DFT results

[r²SCAN+rVV10] 2H-WS2 in P6_3/mmc, hexagonal, Te_S defect: Bader charge on Te for defect charge state q = 0 = -0.11 e